When polar orthorhombic (Pca21) ZrO2 with La on 6.25% of the cation sites and Nb on 6.25% of the cation sites ((001) film at -2% biaxial strain, one quasi-random Zr28La2Nb2O64 cell, single domain, axis 1 the long one and 3 along the polarization as counted from fluorite) is calculated with DFT (LDA) (remark: not checked against measurements), the C44 is 79 GPa, the C55 is 90 GPa and the C66 is 135 GPa.

When polar orthorhombic (Pca21) HfO2 with Sc on 6.25% of the cation sites, compensating vacancies on 1.56% of the O sites and uncompensated vacancies on 3.12% of the O sites (stress-free, one quasi-random Hf30Sc2O61 cell, single domain, axis 1 the long one and 3 along the polarization as counted from fluorite) is calculated with DFT-PBEsol (remark: not checked against measurements), the C44 is 83 GPa, the C55 is 83 GPa and the C66 is 117 GPa.

When polar o-Hf0.5Zr0.5O2 with 3.12% of the cations replaced by Ca and 1.56% of the O sites left vacant as compensation ((001) film at -3% biaxial strain, one quasi-random Zr16Hf15CaO63 cell, single domain, axis 1 the long one and 3 along the polarization as counted from fluorite) is calculated with DFT (LDA) (remark: not checked against measurements), the C44 is 88 GPa, the C55 is 97 GPa and the C66 is 141 GPa.

When polar o-Hf0.5Zr0.5O2 with 3.12% of the cations replaced by Be and 1.56% of the O sites left vacant as compensation ((111) film at 0% biaxial strain, one quasi-random Zr16Hf15BeO63 cell, single domain, axis 1 the long one and 3 along the polarization as counted from fluorite) is calculated with DFT-PBEsol (remark: not checked against measurements), the C44 is 80 GPa, the C55 is 76 GPa and the C66 is 110 GPa.

When polar orthorhombic (Pca21) Hf0.5Zr0.5O2 with Sc on 6.25% of the cation sites and W on 3.12% of the cation sites (stress-free, one quasi-random Zr15Hf14Sc2WO64 cell, single domain, axis 1 the long one and 3 along the polarization as counted from fluorite) is calculated with DFT (LDA) (remark: not checked against measurements), the C44 is 89 GPa, the C55 is 94 GPa and the C66 is 133 GPa.

We ran DFT-r2SCAN on polar orthorhombic (Pca21) HfO2 with Sr on 3.12% of the cation sites and compensating vacancies on 1.56% of the O sites (stress-free, one quasi-random Hf31SrO63 cell, single domain, axis 1 the long one and 3 along the polarization as counted from fluorite) (remark: not checked against measurements) and found that its C44 is 93 GPa, its C55 is 84 GPa and its C66 is 122 GPa.

We ran DFT-r2SCAN on the noncentrosymmetric orthorhombic Pca2₁ polymorph of Hf0.5Zr0.5O2 ((001) film at +2% biaxial strain, one quasi-random Hf16Zr16O64 cell, single domain, axis 1 the long one and 3 along the polarization as counted from fluorite) (remark: not checked against measurements) and found that its C44 is 86 GPa, its C55 is 65 GPa and its C66 is 102 GPa.

We ran r²SCAN+rVV10 on polar o-Hf0.5Zr0.5O2 with 6.25% of the cations replaced by Ba and 3.12% of the O sites left vacant as compensation ((001) film at -2% biaxial strain, one quasi-random Hf15Zr15Ba2O62 cell, single domain, axis 1 the long one and 3 along the polarization as counted from fluorite) (remark: not checked against measurements) and found that its C44 is 90 GPa, its C55 is 90 GPa and its C66 is 123 GPa.